Be substituting for Ge in Hf2Ge (I4/mcm) (12.5% Be) was studied in LDA (VWN), where its D(E) averaged from about 0.4 eV below to about 0.4 eV above EF equals 0.628 states/eV per atom.

Within r²SCAN, CoPt4 (C2/m) is found to have a D(E) averaged from about 0.4 eV below to about 0.4 eV above EF of 0.969 states/eV per atom, a spin polarization near EF of -28.94 % and a largest local spin magnetic moment μ_spin of 2.248 μB.

A neutral Ag vacancy (V_{Ag}) (site 2 of 6) in Ag₁₁CuSn₃Sb (Pmm2, no. 25) (32-atom cell) was studied in GGA-PBEsol, where its D(E) averaged from about 0.4 eV below to about 0.4 eV above EF equals 0.268 states/eV per atom.

Within GGA-PBEsol, a Co atom occupying a Fe lattice site (Co_{Fe}) (site 2 of 4) in TaNb₃Fe₈ (R3m, no. 160) (1 in 32) is found to have a D(E) averaged from about 0.4 eV below to about 0.4 eV above EF of 1.327 states/eV per atom, a spin polarization near EF of -4.98 %, a total spin magnetic moment of the cell of 26.54 μB and a largest local spin magnetic moment μ_spin of 1.088 μB.

A B atom occupying a C lattice site (B_{C}) (site 2 of 3) in Ti₃VAl₂C₂ (P3̄m1, no. 164) (25% B) was studied in GGA-PBEsol, where its D(E) averaged from about 0.4 eV below to about 0.4 eV above EF equals 0.464 states/eV per atom.

BaZnSn₂ (C2/c, no. 15) was studied in r²SCAN (remark: doubtful), where its D(E) averaged from about 0.4 eV below to about 0.4 eV above EF equals 0.270 states/eV per atom.

Within HSE06, Ca₈As₅S (I4̄, no. 82) is found to have a D(E) averaged from about 0.4 eV below to about 0.4 eV above EF of 0.406 states/eV per atom.

Within r2SCAN+SOC, a neutral Zr vacancy (V_{Zr}) (site 1 of 3) in Zr₅Ru (P4/mmm, no. 123) (24-atom cell) (remark: doubtful: the average over energy may be far from the value at the Fermi level itself, and can even change the other way) is found to have a D(E) averaged from about 0.4 eV below to about 0.4 eV above EF of 1.068 states/eV per atom.

A Si atom occupying a Ge lattice site (Si_{Ge}) in Mn₃Ge (P6₃/mmc, no. 194) (1 in 6) was studied in r²SCAN, where its D(E) averaged from about 0.4 eV below to about 0.4 eV above EF equals 0.641 states/eV per atom, its spin polarization near EF equals -24.20 %, its total spin magnetic moment of the cell equals 59.85 μB and its largest local spin magnetic moment μ_spin equals 3.458 μB.

Within HSE06, YCu₆O₈Cl (Fm3̄m, no. 225) is found to have a D(E) averaged from about 0.4 eV below to about 0.4 eV above EF of 0.364 states/eV per atom.

Within r²SCAN, a neutral Te vacancy (5-fold site) in Pd2SnTe3Se3 (Cm) (27-atom cell) is found to have a D(E) averaged from about 0.4 eV below to about 0.4 eV above EF of 0.452 states/eV per atom.

Sc₂TiB₆ (P3̄1m, no. 162) was studied in HSEsol, where its D(E) averaged from about 0.4 eV below to about 0.4 eV above EF equals 0.211 states/eV per atom.

Cs2TcF6 (P-3m1) was studied in MGGAC, where its D(E) averaged from about 0.4 eV below to about 0.4 eV above EF equals 0.934 states/eV per atom.

AgGa₇ (Fm3̄m, no. 225) was studied in r²SCAN (remark: doubtful), where its D(E) averaged from about 0.4 eV below to about 0.4 eV above EF equals 0.369 states/eV per atom.

Within HSE06, Mn substituting for Cu (next to 10 Cu and 2 In) in Cu7In (Fm-3m) (1 in 28) is found to have a D(E) averaged from about 0.4 eV below to about 0.4 eV above EF of 0.201 states/eV per atom, a spin polarization near EF of -8.28 %, a total spin magnetic moment of the cell of 4.592 μB and a largest local spin magnetic moment μ_spin of 4.334 μB.

A neutral Sc vacancy (V_{Sc}) (3-fold site) in Sc₃N₂ (P3̄m1, no. 164) (35-atom cell) was studied in r²SCAN, where its D(E) averaged from about 0.4 eV below to about 0.4 eV above EF equals 0.356 states/eV per atom.

Within r²SCAN, a neutral O vacancy (V_{O}) (next to 4 La) in La₆ZrO₁₂ (R3̄, no. 148) (38-atom cell) is found to have a D(E) averaged from about 0.4 eV below to about 0.4 eV above EF of 0.883 states/eV per atom.

A neutral In vacancy (V_{In}) in MgPd₃In₃ (R3̄m, no. 166) (28-atom cell) was studied in GGA-PBEsol, where its D(E) averaged from about 0.4 eV below to about 0.4 eV above EF equals 0.404 states/eV per atom.

CaNi8 (I4/mmm) was studied in r²SCAN, where its D(E) averaged from about 0.4 eV below to about 0.4 eV above EF equals 1.100 states/eV per atom, its spin polarization near EF equals -73.47 % and its largest local spin magnetic moment μ_spin equals 0.699 μB.

LaCuAuGe2 (I-4m2) was studied in r2SCAN+SOC, where its D(E) averaged from about 0.4 eV below to about 0.4 eV above EF equals 0.266 states/eV per atom.

Within BEEF-vdW, ScPt6Zn (P4/mmm) is found to have a D(E) averaged from about 0.4 eV below to about 0.4 eV above EF of 0.753 states/eV per atom.

Within r²SCAN, MnPd₁₄Ga (P4/mmm, no. 123) is found to have a D(E) averaged from about 0.4 eV below to about 0.4 eV above EF of 1.038 states/eV per atom, a spin polarization near EF of -10.01 % and a largest local spin magnetic moment μ_spin of 4.124 μB.

A C atom occupying a N lattice site (C_{N}) (next to 3 Mo and 3 V) in TiVMo₂N₄ (P6̄m2, no. 187) (1 in 16) was studied in r²SCAN, where its D(E) averaged from about 0.4 eV below to about 0.4 eV above EF equals 0.391 states/eV per atom.

Li substituting for Al (6-fold site) in delta-Al3Ni2 (P-3m1) (1 in 18) was studied in TM, where its D(E) averaged from about 0.4 eV below to about 0.4 eV above EF equals 0.332 states/eV per atom.

Within r²SCAN, a neutral Al vacancy (V_{Al}) in W₅AlN₆ (P3m1, no. 156) (48-atom cell) is found to have a D(E) averaged from about 0.4 eV below to about 0.4 eV above EF of 0.517 states/eV per atom.

A neutral Al vacancy (V_{Al}) (2-fold site) in RuAl₅ (I4/mcm, no. 140) (24-atom cell) was studied in MS-B86bl, where its D(E) averaged from about 0.4 eV below to about 0.4 eV above EF equals 0.496 states/eV per atom.

A Zr atom occupying a Hf lattice site (Zr_{Hf}) (site 2 of 3) in Hf₃TaN₄ (Pmm2, no. 25) (1 in 12) was studied in MS-B86bl, where its D(E) averaged from about 0.4 eV below to about 0.4 eV above EF equals 0.311 states/eV per atom.

Within r²SCAN, a Pb atom occupying a Bi lattice site (Pb_{Bi}) (next to 1 Bi, 6 Ca and 1 Zn) in Ca₂Zn₂Bi₃ (P1̄, no. 2) (1 in 12) is found to have a D(E) averaged from about 0.4 eV below to about 0.4 eV above EF of 0.154 states/eV per atom.

Within HSEsol, Sn₅TeSe₅ (P1̄, no. 2) is found to have a D(E) averaged from about 0.4 eV below to about 0.4 eV above EF of 0.363 states/eV per atom.

A Mo atom occupying a Fe lattice site (Mo_{Fe}) (next to 3 Fe, 3 Ga and 6 Mn) in Mn₅Fe₅Ga₂ (C2/m, no. 12) (20% Mo) was studied in r²SCAN (remark: doubtful), where its D(E) averaged from about 0.4 eV below to about 0.4 eV above EF equals 0.908 states/eV per atom, its spin polarization near EF equals -19.69 %, its total spin magnetic moment of the cell equals 22.57 μB and its largest local spin magnetic moment μ_spin equals 2.983 μB.

theta-TaN (P-6m2) was studied in r2SCAN+SOC, where its D(E) averaged from about 0.4 eV below to about 0.4 eV above EF equals 0.029 states/eV per atom.

Within vdW-DF3-opt2, a Ti atom occupying an Y lattice site (Ti_{Y}) (site 2 of 2) in CaY₂ZrP₄ (P2/m, no. 10) (1 in 8) is found to have a D(E) averaged from about 0.4 eV below to about 0.4 eV above EF of 0.186 states/eV per atom.